Simulation summary

Sr2Pd5Ag5 [Pmmm] by r2SCAN → CIELAB lightness L* 79, CIELAB a* (+ red, − green) 0.00, b* 1, C*ab 1
As2CeCs2O6 [C2/m] by r2SCAN+rVV10 → Vzz(Cs) 12.9 ×10²¹ V/m², (Vxx − Vyy)/Vzz at the Cs site 0.00, magnitude of the Cs quadrupole coupling constant 1.07 MHz, Cs NQR frequency ν_NQR (highest line) 0.229 MHz, Vzz(Ce) 14.1 ×10²¹ V/m², (Vxx − Vyy)/Vzz at the Ce site 0.03
F6Ni2Pd [P42/mnm] by r2SCAN+U → dNN(Ni–F) 2.01 Å, dNN(Pd–F) 2.14 Å
Ag12GaZn3 [P4/mmm] by r2SCAN → mean Bader atomic volume of silver 17.4 Å³, mean Bader atomic volume of zinc 13.8 Å³, mean Bader atomic volume of gallium 15.6 Å³
BaEuF2I2 [P4mm] by r2SCAN+rVV10 → m*_DOS (electrons) 0.46 m_e, 300 K effective density of conduction-band states NC 7.9e+18 cm^-3, separation between the lowest conduction band and the next one of the same spin 0.00 eV, energy of the opposite-spin conduction band minimum above the CBM 0.08 eV, mh* (DOS) 34 m_e, hole effective density of states (Nv) at 300 K 4.9e+21 cm^-3
Ti4VZn5 [Pmmm] by r2SCAN → 44 component of the elastic stiffness tensor in Voigt notation 112 GPa, 55 component of the elastic stiffness tensor in Voigt notation 43.4 GPa, 66 component of the elastic stiffness tensor in Voigt notation 112 GPa
Br6CaCs2Pu [Fm-3m] by r2SCAN+rVV10 → CBM effective mass 0.38 m_e
Ag2BaO4Si [I-42m] by r2SCAN → calculated minimum vertical gap between the valence and conduction bands 2.04 eV
Ba2P4Si [Pnma] by r2SCAN+rVV10 → Vzz(Si) 1.09 ×10²¹ V/m², (Vxx − Vyy)/Vzz at the Si site 0.78
As8Au3La10O10 [I4/m] by r2SCAN → ΔEf -2.47 eV atom⁻¹
Np4PaS10 [I4/m] by r2SCAN → magnetic moment 0.00 Bohr magnetons per atom
Fe3InS2Sn [R-3m] by r2SCAN → reflection dip wavelength λ_dip 490 nm, reflectance at the dip 40 %
AgF6Ni2 [P42/mnm] by r2SCAN+U shifted to the HSE06 gap → ordinary refractive index at 589 nm 1.80, refractive index at 589 nm for light polarized along c 1.84
GaNb [Cmcm] by r2SCAN → ΔEf -0.41 eV atom⁻¹
As2Na4Zn [R-3m] by r2SCAN → r2SCAN Eg w/o SOC 1.04 eV
RbSrCuF6 [Imma] by r2SCAN → effective hole mass along the crystallographic c axis 7.8 m_e, hole effective mass along the b axis 12 m_e
NaAlI4 [Pnma] by r2SCAN+rVV10 → Vzz(Na) -0.35 ×10²¹ V/m², (Vxx − Vyy)/Vzz at the Na site 0.89, magnitude of the Na quadrupole coupling constant 0.884 MHz, Na NQR frequency ν_NQR (highest line) 0.497 MHz, Vzz(Al) 0.52 ×10²¹ V/m², (Vxx − Vyy)/Vzz at the Al site 0.96
AuCa2Si3 [Fmmm] by r2SCAN → orbital-resolved DOS at EF for Ca 3d (eV⁻¹ per Ca atom) 0.14, orbital-resolved DOS at EF for Au 5d (eV⁻¹ per Au atom) 0.021, orbital-resolved DOS at EF for Si 3p (eV⁻¹ per Si atom) 0.10
Cd2InLiS4 [Cm] by r2SCAN → electron effective mass along [010] 0.22 m_e, electron effective mass at 23° from c* 0.25 m_e, electron effective mass me* at 4° to [10−1] 0.27 m_e
CuIn2 [Fddd] by r2SCAN → volume per atom 19.7 Å3/atom
Ca2AlVO6 [P21/c] by r2SCAN → energy above the convex hull 46 meV per atom, cohesive energy Ec 6.07 eV atom⁻¹, density ρ 4.11 g/cc
Zr2Rh6C [Fm-3m] by r2SCAN → orbital-resolved DOS at EF for Zr 4d (eV⁻¹ per Zr atom) 0.10, orbital-resolved DOS at EF for Rh 4d (eV⁻¹ per Rh atom) 0.99, orbital-resolved DOS at EF for C 2p (eV⁻¹ per C atom) 0.090
F8MoV2 [C2/m] by r2SCAN+U → number of 3d electrons per vanadium atom in filled states 3.1, barycentre of the filled part of the V 3d band referenced to the Fermi energy -2.34 eV, number of 4d electrons per molybdenum atom in filled states 3.8, barycentre of the filled part of the Mo 4d band referenced to the Fermi energy -4.03 eV, number of 2p electrons per fluorine atom in filled states 5.6, barycentre of the filled part of the F 2p band referenced to the Fermi energy -6.30 eV
Al2NiRh [P4/mmm] by r2SCAN (remark: metallic, and in good metals electrons carry most of the heat) → electron thermal conductivity ke at 300 K (WF law) 80 W/mK, K/μ 2.16, speed of sound (longitudinal) 6.63 km/s, transverse acoustic velocity 3.55 km/s, average speed of sound 3.97 km/s, Debye temp. 509 K, minimum lattice contribution to the thermal conductivity 1.4 W/mK